DFT results

Compound, Space group, Method, Remark, Alloy formation enthalpy from the I4mm parent compounds SrFeSn3 and SrPtSn3 [meV atom⁻¹]
Sr2FePtSn6, Amm2, LDA, doubtful: it includes the strain energy of another functional's geometry, -8.484